First-principles data

Calculations on SnFeLaCaO6 [P21, No. 4] with r2SCAN+U, for one domain at 0 K yield a magnitude of the longitudinal piezoelectric coefficient d_33 along c of 0.0 pC/N.
With r2SCAN+U, for one domain at 0 K, we obtain for Ni2Mo3O8 [P63mc] a magnitude of the longitudinal piezoelectric coefficient d_33 along c of 0.5 pC/N.
With r2SCAN, for one domain at 0 K, we obtain for ZrMnO3 [R3c, No. 161] a magnitude of the longitudinal piezoelectric coefficient d_33 along c of 1.9 pC/N.
Calculations on Li2Al2CrSbO8 [Cm] with r2SCAN+U, for one domain at 0 K yield a magnitude of the longitudinal piezoelectric coefficient d_33 along c of 0.6 pC/N.
With r2SCAN, for one domain at 0 K, we obtain for MoMg3N4 [Pmn21, No. 31] a magnitude of the longitudinal piezoelectric coefficient d_33 along c of 15.3 pC/N.
Calculations on Ni3Hf3Sb4 [I-43d, No. 220] with r2SCAN, for one domain at 0 K yield a magnitude of the longitudinal piezoelectric coefficient d_33 along c of 0.0 pC/N.
Calculations on aluminum arsenide (AlAs) with r2SCAN, for one domain at 0 K yield a magnitude of the longitudinal piezoelectric coefficient d_33 along c of 0.0 pC/N.
With r2SCAN, for one domain at 0 K, we obtain for Be3Si9B36C [R3m, No. 160] a magnitude of the longitudinal piezoelectric coefficient d_33 along c of 0.4 pC/N.
With r2SCAN, for one domain at 0 K, we obtain for Na2CdSiO4 [I-42m] a magnitude of the longitudinal piezoelectric coefficient d_33 along c of 0.0 pC/N.
With r2SCAN+rVV10, for one domain at 0 K, we obtain for wurtzite magnesium telluride [P63mc, No. 186] a magnitude of the longitudinal piezoelectric coefficient d_33 along c of 7.4 pC/N.
Calculations on Cd5OS4 [Cmc21] with r2SCAN+rVV10, for one domain at 0 K yield a magnitude of the longitudinal piezoelectric coefficient d_33 along c of 15.7 pC/N.
With PBEsol, for one domain at 0 K, we obtain for CrPb3O6 [Cmc21, No. 36] a magnitude of the longitudinal piezoelectric coefficient d_33 along c of 2.8 pC/N.
With r2SCAN, for one domain at 0 K, we obtain for chalcopyrite zinc silicon arsenide [I-42d, No. 122] a magnitude of the longitudinal piezoelectric coefficient d_33 along c of 0.0 pC/N.
With r2SCAN, for one domain at 0 K, we obtain for Cu2AgPS4 [Pmn21, No. 31] a magnitude of the longitudinal piezoelectric coefficient d_33 along c of 3.3 pC/N.
Calculations on MnCa4S5 [I-4, No. 82] with r2SCAN+rVV10, for one domain at 0 K yield a magnitude of the longitudinal piezoelectric coefficient d_33 along c of 0.0 pC/N.
Calculations on magnesium zirconate (MgZrO3) [R3c, No. 161] with r2SCAN, for one domain at 0 K yield a magnitude of the longitudinal piezoelectric coefficient d_33 along c of 1.4 pC/N.
With r2SCAN, for one domain at 0 K, we obtain for copper aluminum ditelluride (CuAlTe2) [I-42d, No. 122] a magnitude of the longitudinal piezoelectric coefficient d_33 along c of 0.0 pC/N.
Calculations on AlIn2N3 [Cmc21, No. 36] with PBEsol, for one domain at 0 K yield a magnitude of the longitudinal piezoelectric coefficient d_33 along c of 7.6 pC/N.
Calculations on Cu3TaTe4 [P-43m] with r2SCAN+rVV10, for one domain at 0 K yield a magnitude of the longitudinal piezoelectric coefficient d_33 along c of 0.0 pC/N.
With r2SCAN+U, for one domain at 0 K, we obtain for WFe2Ba3O9 [P63mc, No. 186] a magnitude of the longitudinal piezoelectric coefficient d_33 along c of 2.5 pC/N.
Calculations on Zr4Sr3BaO12 [Pm, No. 6] with r2SCAN, for one domain at 0 K yield a magnitude of the longitudinal piezoelectric coefficient d_33 along c of 1.9 pC/N.
With r2SCAN, for one domain at 0 K, we obtain for wurtzite-stannite copper zinc silicon sulfide a magnitude of the longitudinal piezoelectric coefficient d_33 along c of 1.8 pC/N.
Calculations on Cs2Te3 [Cmc21, No. 36] with r2SCAN+rVV10, for one domain at 0 K yield a magnitude of the longitudinal piezoelectric coefficient d_33 along c of 12.4 pC/N.
With r2SCAN+U, for one domain at 0 K, we obtain for SnCrSbO6 [P42nm, No. 102] a magnitude of the longitudinal piezoelectric coefficient d_33 along c of 0.2 pC/N.
Calculations on AlCdAsSe [R3m, No. 160] with r2SCAN, for one domain at 0 K yield a magnitude of the longitudinal piezoelectric coefficient d_33 along c of 2.0 pC/N.
Calculations on K2TeS2 [Cmc21, No. 36] with r2SCAN+rVV10, for one domain at 0 K yield a magnitude of the longitudinal piezoelectric coefficient d_33 along c of 14.8 pC/N.
With PBEsol, for one domain at 0 K, we obtain for orthorhombic MgGeN2 [Pna21] a magnitude of the longitudinal piezoelectric coefficient d_33 along c of 6.9 pC/N.
With r2SCAN, for one domain at 0 K, we obtain for ZnBaGeSe4 [Ama2, No. 40] a magnitude of the longitudinal piezoelectric coefficient d_33 along c of 0.4 pC/N.
With r2SCAN+U, for one domain at 0 K, we obtain for LaCr3(BO3)4 [R32] a magnitude of the longitudinal piezoelectric coefficient d_33 along c of 0.0 pC/N.
With r2SCAN+U, for one domain at 0 K, we obtain for FeY3O6 [Cmc21, No. 36] a magnitude of the longitudinal piezoelectric coefficient d_33 along c of 1.0 pC/N.
With PBEsol, for one domain at 0 K, we obtain for Bi2WO6 [Pca21] a magnitude of the longitudinal piezoelectric coefficient d_33 along c of 27.8 pC/N.
With r2SCAN+rVV10, for one domain at 0 K, we obtain for indium(III) sulfide (In2S3) [I41md, No. 109] a magnitude of the longitudinal piezoelectric coefficient d_33 along c of 5.7 pC/N.